DFT results

SrMg2Pd2Sn2 (space group R-3m)
functional: DFT (r2SCAN)
⟨q_Bader⟩(Sr): 1.39 e
⟨q_Bader⟩(Mg): 1.55 e
⟨q_Bader⟩(Pd): -1.36 e
⟨q_Bader⟩(Sn): -0.89 e

cubic potassium polonide (K2Po) (space group Fm-3m)
functional: r2SCAN shifted to the HSE06 gap + spin-orbit coupling
coefficient of direct absorption for 589 nm light: 4.4 per μm
limiting efficiency of a 0.5-micrometre-thick solar cell based on the direct absorption spectrum: 24.5 %

MnVO4 (space group Cmcm)
functional: r2SCAN+U
V/N: 12.0 Å^3/atom

monoclinic B1 Bi1 F10 Sr1 (space group P2_1/c)
functional: DFT (r2SCAN)
conduction-band density-of-states effective mass: 1.9 m₀
effective density of states in the conduction band at 300 K: 6.5e+19 per cm³
energy separation to the next conduction band: 0.12 eV
effective hole mass for density of states calculations: 21 m₀
N_v at 300 K: 2.4e+21 per cm³
energy separation between the two highest valence bands: 0.00 eV